Al2O3/Si(001), interstitial H (charge -1; 0.9 Å into the Si from the interface; nearest its centre are H at 0.0 Å, Si at 1.5 Å and O at 2.4 Å) in a stack; PBEsol on HSE06 geometries (remark: atoms' shifts narrowly missed their lab check; one small model of the interface); initial-state Si 2p binding-energy shift caused by the defect (one atom 1.5 Å from the defect's centre) -1.11 eV; initial-state O 1s binding-energy shift caused by the defect (one atom 2.4 Å from the defect's centre) -0.65 eV; initial-state O 1s binding-energy shift caused by the defect (one atom 2.5 Å from the defect's centre) -0.25 eV; initial-state Si 2p binding-energy shift caused by the defect (one atom 2.5 Å from the defect's centre) -0.19 eV; initial-state Al 2p binding-energy shift caused by the defect (one atom 2.7 Å from the defect's centre) -0.04 eV; initial-state Si 2p binding-energy shift caused by the defect (one atom 2.7 Å from the defect's centre) -0.42 eV
HfO2 on Si(001), Si dangling bond (backed by three Si) with N in place of the Si (charge 0; 1.2 Å into the Si from the interface; nearest its centre are N at 0.0 Å, Si at 1.8 Å and Si at 1.8 Å) in a stack; PBEsol on HSE06 geometries (remark: atoms' shifts narrowly missed their lab check; one small model of the interface); initial-state Si 2p binding-energy shift caused by the defect (mean over 3 atoms 1.8 Å from the defect's centre) 0.45 eV; initial-state O 1s binding-energy shift caused by the defect (one atom 2.8 Å from the defect's centre) 0.06 eV; initial-state Si 2p binding-energy shift caused by the defect (mean over 2 atoms 3.1 Å from the defect's centre) -0.33 eV; initial-state Si 2p binding-energy shift caused by the defect (one atom 3.5 Å from the defect's centre, the lower in value of 2 sorts there) -0.20 eV; initial-state Si 2p binding-energy shift caused by the defect (mean over 2 atoms 3.5 Å from the defect's centre, the higher in value of 2 sorts there) -0.04 eV; initial-state Si 2p binding-energy shift caused by the defect (mean over 2 atoms 3.7 Å from the defect's centre) -0.06 eV
Si0.75Ge0.25(110)/SiO2 heterostructure with the Si0.75Ge0.25 epitaxially strained to Si, Si dangling bond (backed by two O and one Si) with added F (charge 0; 1.7 Å into the amorphous SiO2 from the interface; nearest its centre are F at 0.8 Å, Si at 0.8 Å and O at 2.0 Å) in a stack; PBEsol on HSE06 geometries (remark: atoms' shifts narrowly missed their lab check; one small model of the interface); initial-state Si 2p binding-energy shift caused by the defect (one atom 0.8 Å from the defect's centre) 0.58 eV; initial-state O 1s binding-energy shift caused by the defect (mean over 2 atoms 2.0 Å from the defect's centre) 0.12 eV; initial-state Si 2p binding-energy shift caused by the defect (one atom 2.6 Å from the defect's centre) 0.10 eV; initial-state O 1s binding-energy shift caused by the defect (one atom 3.2 Å from the defect's centre, the lower in value of 2 sorts there) -0.14 eV; initial-state O 1s binding-energy shift caused by the defect (one atom 3.2 Å from the defect's centre, the higher in value of 2 sorts there) -0.04 eV; initial-state Si 2p binding-energy shift caused by the defect (mean over 2 atoms 3.5 Å from the defect's centre, the lower in value of 2 sorts there) 0.02 eV
SiO2/Si(001) interface at a compressive biaxial strain of 1.5%, Si vacancy (charge -1; spin moment 1 μB; 7.7 Å into the Si from the interface; nearest its centre are Si at 1.2 Å, Si at 2.1 Å and Si at 2.1 Å) in a stack; PBEsol on HSE06 geometries (remark: atoms' shifts narrowly missed their lab check; one small model of the interface); initial-state Si 2p binding-energy shift caused by the defect (one atom 1.2 Å from the defect's centre) 0.73 eV; initial-state Si 2p binding-energy shift caused by the defect (one atom 2.1 Å from the defect's centre, the 3rd highest in value of 3 sorts there) -0.45 eV; initial-state Si 2p binding-energy shift caused by the defect (one atom 2.1 Å from the defect's centre, the 2nd highest in value of 3 sorts there) -0.13 eV; initial-state Si 2p binding-energy shift caused by the defect (one atom 2.1 Å from the defect's centre, the highest in value of 3 sorts there) -0.06 eV; initial-state Si 2p binding-energy shift caused by the defect (one atom 3.5 Å from the defect's centre, the lower in value of 2 sorts there) -0.45 eV; initial-state Si 2p binding-energy shift caused by the defect (mean over 2 atoms 3.5 Å from the defect's centre, the higher in value of 2 sorts there) -0.10 eV
ZrO2 on Si(001) with an interfacial SiO2 layer, interstitial H (charge +1; 1.0 Å into the amorphous SiO2 from the Si/SiO2 interface at the channel's upper face; nearest its centre are H at 0.0 Å, O at 1.0 Å and O at 1.7 Å) in a stack; PBEsol on HSE06 geometries (remark: atoms' shifts narrowly missed their lab check; one small model of the interface); initial-state Si 2p binding-energy shift caused by the defect (one atom 3.9 Å from the defect's centre) 0.37 eV; initial-state O 1s binding-energy shift caused by the defect (mean over 2 atoms 3.9 Å from the defect's centre) 0.27 eV
HfO2/SiO2 on Si0.75Ge0.25(001) strained to Si, Si dangling bond (backed by one Ge, one O and one Si) with added O (charge +1; 0.2 Å into the Si0.75Ge0.25 from the Si0.75Ge0.25/SiO2 interface at the channel's upper face; nearest its centre are O at 0.8 Å, Si at 0.8 Å and O at 2.0 Å) in a stack; PBEsol on HSE06 geometries (remark: atoms' shifts narrowly missed their lab check; one small model of the interface; the alloy is an ordered stand-in; the defect has rebonded away from its first site); initial-state Si 2p binding-energy shift caused by the defect (one atom 0.8 Å from the defect's centre) 1.59 eV; initial-state O 1s binding-energy shift caused by the defect (one atom 2.0 Å from the defect's centre) 0.46 eV; initial-state O 1s binding-energy shift caused by the defect (one atom 2.3 Å from the defect's centre) 2.36 eV; initial-state Ge 2p binding-energy shift caused by the defect (one atom 2.4 Å from the defect's centre) 0.74 eV; initial-state Si 2p binding-energy shift caused by the defect (one atom 2.7 Å from the defect's centre) 0.44 eV; initial-state O 1s binding-energy shift caused by the defect (one atom 3.0 Å from the defect's centre) 0.51 eV
Si3N4 on Si(111), N vacancy (charge +1; 4.2 Å into the amorphous Si3N4 from the interface; nearest its centre are Si at 1.3 Å, Si at 1.7 Å and N at 2.4 Å) in a stack; PBEsol on HSE06 geometries (remark: atoms' shifts narrowly missed their lab check; one small model of the interface; atoms move off their sites); initial-state Si 2p binding-energy shift caused by the defect (one atom 1.3 Å from the defect's centre) 0.40 eV; initial-state Si 2p binding-energy shift caused by the defect (one atom 1.7 Å from the defect's centre) 0.11 eV; initial-state N 1s binding-energy shift caused by the defect (one atom 2.4 Å from the defect's centre) 0.33 eV; initial-state N 1s binding-energy shift caused by the defect (one atom 2.6 Å from the defect's centre, the lower in value of 2 sorts there) 0.49 eV; initial-state N 1s binding-energy shift caused by the defect (one atom 2.6 Å from the defect's centre, the higher in value of 2 sorts there) 0.86 eV; initial-state N 1s binding-energy shift caused by the defect (one atom 2.7 Å from the defect's centre, the lower in value of 2 sorts there) 0.23 eV
SiO2 on Si3N4, O vacancy (charge +2; 0.2 Å into the amorphous SiO2 from the interface; nearest its centre are Si at 1.6 Å, O at 1.8 Å and O at 1.8 Å) in a stack; PBEsol on HSE06 geometries (remark: atoms' shifts narrowly missed their lab check; one small model of the interface; the defect has rebonded away from its first site); initial-state Si 2p binding-energy shift caused by the defect (one atom 1.6 Å from the defect's centre) 1.77 eV; initial-state O 1s binding-energy shift caused by the defect (one atom 1.8 Å from the defect's centre, the lower in value of 2 sorts there) 1.20 eV; initial-state O 1s binding-energy shift caused by the defect (one atom 1.8 Å from the defect's centre, the higher in value of 2 sorts there) 1.68 eV; initial-state O 1s binding-energy shift caused by the defect (one atom 2.2 Å from the defect's centre) 1.76 eV; initial-state Si 2p binding-energy shift caused by the defect (one atom 2.5 Å from the defect's centre) 1.98 eV; initial-state N 1s binding-energy shift caused by the defect (one atom 2.7 Å from the defect's centre) 1.27 eV
pseudomorphic Si0.5Ge0.5 on Si(001), Si vacancy (charge 0; 4.9 Å into the Si0.5Ge0.5 from the interface; nearest its centre are Si at 2.0 Å, Si at 2.0 Å and Ge at 2.1 Å) in a stack; PBEsol on HSE06 geometries (remark: atoms' shifts narrowly missed their lab check; one small model of the interface); initial-state Si 2p binding-energy shift caused by the defect (mean over 2 atoms 2.0 Å from the defect's centre) 0.45 eV; initial-state Ge 2p binding-energy shift caused by the defect (mean over 2 atoms 2.1 Å from the defect's centre) 0.04 eV; initial-state Si 2p binding-energy shift caused by the defect (one atom 3.5 Å from the defect's centre) 0.33 eV; initial-state Ge 2p binding-energy shift caused by the defect (one atom 3.5 Å from the defect's centre) 0.12 eV; initial-state Ge 2p binding-energy shift caused by the defect (mean over 2 atoms 3.6 Å from the defect's centre) 0.11 eV; initial-state Si 2p binding-energy shift caused by the defect (one atom 3.8 Å from the defect's centre) -0.06 eV
N-incorporated SiO2 on 4H-SiC(11-20), C on Si's site (charge 0; 0.9 Å into the 4H-SiC from the interface; nearest its centre are C at 0.0 Å, O at 1.4 Å and N at 1.5 Å) in a stack; PBEsol on HSE06 geometries (remark: atoms' shifts narrowly missed their lab check; one small model of the interface); initial-state Si 2p binding-energy shift caused by the defect (one atom 2.8 Å from the defect's centre, the highest in value of 3 sorts there) 0.16 eV; initial-state Si 2p binding-energy shift caused by the defect (mean over 4 atoms 2.9 Å from the defect's centre, the lower in value of 2 sorts there) 0.04 eV; initial-state Si 2p binding-energy shift caused by the defect (one atom 2.9 Å from the defect's centre, the higher in value of 2 sorts there) 0.09 eV; initial-state O 1s binding-energy shift caused by the defect (one atom 3.1 Å from the defect's centre) -0.02 eV; initial-state N 1s binding-energy shift caused by the defect (one atom 3.2 Å from the defect's centre) -0.02 eV; initial-state C 1s binding-energy shift caused by the defect (mean over 2 atoms 3.4 Å from the defect's centre) -0.04 eV
HfO2/SiO2 bilayer on (001)-oriented Si0.5Ge0.5 epitaxially strained to the Si lattice, O vacancy (charge 0; 0.1 Å into the amorphous SiO2 from the Si0.5Ge0.5/SiO2 interface at the channel's upper face; nearest its centre are Si at 1.3 Å, Si at 1.3 Å and O at 2.2 Å) in a stack; PBEsol on HSE06 geometries (remark: atoms' shifts narrowly missed their lab check; one small model of the interface; the alloy is an ordered stand-in); initial-state Si 2p binding-energy shift caused by the defect (mean over 2 atoms 1.3 Å from the defect's centre) -0.20 eV; initial-state O 1s binding-energy shift caused by the defect (one atom 2.2 Å from the defect's centre) 0.10 eV; initial-state O 1s binding-energy shift caused by the defect (one atom 2.3 Å from the defect's centre) 0.10 eV; initial-state Ge 2p binding-energy shift caused by the defect (mean over 2 atoms 3.1 Å from the defect's centre) 0.03 eV; initial-state Si 2p binding-energy shift caused by the defect (one atom 3.2 Å from the defect's centre) 0.06 eV; initial-state Ge 2p binding-energy shift caused by the defect (one atom 3.3 Å from the defect's centre) 0.06 eV
SiO2 on the polar planes of GaN, O vacancy with added F (charge 0; spin moment 1 μB; 1.0 Å into the amorphous SiO2 from the interface at the Ga face (0001) of GaN; nearest its centre are F at 0.0 Å, Si at 1.7 Å and Ga at 2.1 Å) in a stack; PBEsol on HSE06 geometries (remark: atoms' shifts narrowly missed their lab check; one small model of the interface); initial-state Si 2p binding-energy shift caused by the defect (one atom 1.7 Å from the defect's centre) 0.74 eV; initial-state Ga 2p binding-energy shift caused by the defect (one atom 2.1 Å from the defect's centre) 0.29 eV; initial-state O 1s binding-energy shift caused by the defect (one atom 2.5 Å from the defect's centre) 0.18 eV; initial-state O 1s binding-energy shift caused by the defect (mean over 2 atoms 2.6 Å from the defect's centre) 0.45 eV; initial-state N 1s binding-energy shift caused by the defect (one atom 2.8 Å from the defect's centre) 0.35 eV; initial-state Ga 2p binding-energy shift caused by the defect (one atom 3.0 Å from the defect's centre) -0.60 eV